Cu3Ag (Pmmm, No. 47) was studied in DFT (r2SCAN) (remark: metallic, and in good metals electrons carry most of the heat), where its electronic thermal conductivity κe at 300 K estimated using the Wiedemann-Franz law equals 320 W/m·K, its Pugh's ductility index (B/G) equals 3.64, its compressional wave velocity equals 4.49 km s⁻¹, its transverse sound velocity equals 2.01 km s⁻¹, its Debye-averaged speed of sound equals 2.27 km s⁻¹, its Debye temperature TD equals 288 K and its minimum lattice contribution to the thermal conductivity equals 0.86 W/m·K.
SrMg2Sn2O7 (I4/mmm, No. 139) was studied in hybrid DFT (HSE06), where its computed band gap Eg equals 3.4 eV.
Ca2Sn2S5 (Cmc21, No. 36) was studied in r²SCAN+rVV10, where its nearest-neighbour bond length d(Sn–S) equals 2.34 Å and its nearest-neighbour bond length d(Ca–S) equals 2.80 Å.
Sc4AuAsSe2 (P2/m, No. 10) was studied in DFT (r2SCAN), where its optical dielectric constant (real part, 633 nm) equals 3.3 and its imaginary dielectric function ε2(633 nm) equals 11.